Q: What does PBEsol give for a neutral Pd-on-Ni antisite in CoPdNiSi6 (P3m1) (36-atom cell, from the pure elements)?
A: The formation energy E_f is 0.60 eV.